Calculated properties

At the r²SCAN level, CuAu-I-type MnIr shows a maximum local magnetic moment of 3.43 μ_B, a spontaneous magnetization of 0.00 T, an abs((N_↑ − N_↓)/(N_↑ + N_↓)) at E_F of 0.00 % and a ferromagnetic stabilization energy relative to the lowest competing magnetic order of -181 meV per magnetic atom.
At the r²SCAN level, Nb3AlC2 (P63/mmc) shows a phonon-limited resistivity at 300 K along the most conductive direction (r2SCAN) of 51.08 μΩ-cm.
At the r²SCAN level, RbSH(001) surface (P21/m) shows an ionization potential (IP) of 4.60 eV.
According to r²SCAN+rVV10, Gd2Ni2Cl (P-6m2) has a mean free path above which phonons carry half of the heat at 300 K (Boltzmann transport, r²SCAN) of 4.7 nm and a relative weight of four-phonon processes in the scattering of heat-conducting phonons at 300 K (r2SCAN Boltzmann transport) of 12.6 %.
According to r²SCAN+U+rVV10, Co10Ge3O16 (R-3m) has a ΔH_f of -1.49 eV atom⁻¹.
At the r²SCAN level, Zr4N3 (R-3m) shows a ΔH_f of -1.70 eV atom⁻¹.
According to r²SCAN, TaAl2 (I41/amd) has an atomic volume of 15.9 Å3/atom.
According to HSE06, on the structure from r²SCAN+U, Li8CoO6 (P63cm) has an ε_∞ of 3.26.